{"formula": "MgInAlS4", "sg": "Imma", "xc": "r2SCAN+rVV10", "ρ_calc [g cm⁻³]": 3.46, "cohesive energy (E_coh) [eV atom⁻¹]": 4.13}
{"formula": "Pt-Zn-Ga compound Pt₃Zn₂Ga", "sg": "Pmmm", "case": "(301) surface", "xc": "r2SCAN+rVV10", "surface energy σ [J/m2]": 1.53}
{"formula": "Sc₂PS", "sg": "R3̄m", "xc": "r²SCAN", "direction-averaged CLTE at room temperature (full QHA with r2SCAN) [×10⁻⁶ K⁻¹]": 11.0, "fraction of the positive contribution to thermal expansion canceled by modes with negative Grüneisen parameters at room temperature (r2SCAN) [%]": 0.00}
{"formula": "CaLaPO₄F₂", "sg": "Cc", "xc": "HSE06", "calculated Eg^dir [eV]": 7.43}
{"formula": "AgMgBeAlTe4", "sg": "I-4", "xc": "HSE06", "calculated Eg^SOC [eV]": 2.61, "energy above the convex hull of competing phases [meV atom⁻¹]": 20}
{"formula": "potassium manganese iron oxide (KMn₂FeO₆)", "sg": "C2/m", "case": "temperature: 300", "xc": "Boltzmann equation in PET-OMat, on a structure that the potential relaxed and DFT didn't", "remark": "without scattering by spins", "MLIP-BTE κl ∥ b at room temperature [W/mK]": 27.36, "c-axis κ_lat at room temperature from Boltzmann transport with a machine-learned force field [W/mK]": 3.36}
{"formula": "3R-AlCuO₂", "xc": "first-order quasi-harmonic phonons in HSE06 (with r2SCAN's k-mesh correction)", "maximum linear thermal expansion coefficient over all directions at room temperature (HSE06) [×10⁻⁶ K⁻¹]": 8.1}
{"formula": "magnesium telluride (MgTe)", "sg": "P6₄22", "case": "(202̄3) surface", "xc": "r2SCAN+rVV10", "surface energy σ [J/m2]": 0.44}
{"formula": "As₂Te₂Se", "sg": "P2₁", "xc": "r2SCAN+rVV10", "ρ_calc [g cm⁻³]": 5.51, "energy above the convex hull of competing phases [meV atom⁻¹]": 37, "cohesive energy (E_coh) [eV atom⁻¹]": 2.78}
{"formula": "CsSbO₅H₄", "sg": "P1̄", "xc": "r²SCAN", "net magnetization [μB per atom]": 0.00}
{"formula": "BaC", "sg": "C2/m", "xc": "r²SCAN", "net magnetization [μB per atom]": 0.00}
{"formula": "zinc nickel oxide (Zn₃Ni₁₃O₁₆)", "sg": "P4/mmm", "xc": "r2SCAN+U", "ρ_calc [g cm⁻³]": 6.82, "energy above the convex hull of competing phases [meV atom⁻¹]": 21}
{"formula": "osmium nitride (Os₂N)", "sg": "P6₃/mmc", "xc": "r²SCAN", "ρ_calc [g cm⁻³]": 19.31, "cohesive energy (E_coh) [eV atom⁻¹]": 6.26, "electronic DOS g(EF) [per eV per atom]": 0.643}
{"formula": "GaZn₂SbO₆", "sg": "R3", "xc": "HSE06", "volume per atom [Å3/atom]": 10.4}
{"formula": "K-Ga-Al-Sn compound K₂GaAlSn₄", "sg": "P2₁", "case": "temperature: 300", "xc": "r²SCAN", "lattice thermal conductivity κL in the c direction at room temperature from the phonon BTE with the r2SCAN functional [W/mK]": 1.32}
{"formula": "CaGeN₂", "sg": "R3̄m", "xc": "r2SCAN+rVV10", "volume per atom [Å3/atom]": 11.1}
{"formula": "TiMgSb₂O₈", "sg": "Cmmm", "case": "temperature: 300, grain: 20", "xc": "Boltzmann equation in PET-MAD, on a structure that the potential relaxed and DFT didn't", "mean lattice thermal conductivity κL at room temperature (BTE, machine learning potential) [W/mK]": 22.07, "κL along the highest-κL direction (BTE, MLIP, 300 K) [W/mK]": 28.96, "smallest principal value of the MLIP-based BTE lattice thermal conductivity tensor at room temperature [W/mK]": 15.15, "highest-to-lowest directional ratio of lattice thermal conductivity κl at room temperature obtained by solving the BTE with a machine learning potential (MLP)": 1.91, "average lattice thermal conductivity without isotope scattering at room temperature from the Boltzmann transport equation with a machine-learned interatomic potential [W/mK]": 22.32, "MLIP-predicted mean relative line width of the phonon modes at room temperature from the Peierls-Boltzmann equation [%]": 1.15}
{"formula": "Sn3O4", "sg": "P42/mbc", "case": "temperature: 300", "xc": "r²SCAN", "lattice thermal conductivity κL in the c direction at room temperature from the phonon BTE with the r2SCAN functional [W/mK]": 10.67}
{"formula": "GeSiAs₂", "sg": "P3m1", "xc": "r2SCAN+rVV10", "ρ_calc [g cm⁻³]": 4.43, "energy above the convex hull of competing phases [meV atom⁻¹]": 35, "cohesive energy (E_coh) [eV atom⁻¹]": 3.80}
{"formula": "Ti₈C₂N", "sg": "C2/m", "xc": "r²SCAN", "volume per atom [Å3/atom]": 13.9}
{"formula": "orthorhombic TaBiO₄", "xc": "HSE06, on the structure from r2SCANh", "HSE06 electronic dielectric constant": 4.98}
{"formula": "Ni15Ti4O24", "sg": "P-3m1", "xc": "r2SCAN+U", "bulk modulus B [GPa]": 194}
{"formula": "strontium thorium tantalum oxide (SrThTa₂O₈)", "sg": "C2", "xc": "r²SCAN", "bulk modulus B [GPa]": 137}
{"formula": "NaNiVO4", "sg": "R-3", "xc": "r²SCAN", "volume per atom [Å3/atom]": 13.3}